Calculated properties

We ran PBEsol on AgLiH4N2 in Fdd2 and found that its density is 2.461 g/cm³, its mean distance to the nearest neighbour is 1.269 Å, its lattice constant a is 7.830 Å, its lattice constant b is 8.589 Å, its lattice constant c is 11.79 Å and its mean distance from Ag to its 15 nearest neighbours is 2.793 Å.